Calculated properties

According to DFT-LDA, In5AlGa2Te8 in C2 (remark: doubtful: it includes the strain energy of another functional's geometry) has an enthalpy of mixing ΔH_mix from the C2 end members In5Ga3Te8 and In5Al3Te8 of 25.45 meV per atom.